MgScNi (space group P4/mmm) was studied in LDA (remark: doubtful: it includes the strain energy of another functional's geometry), where its E_f equals -0.2 eV per atom.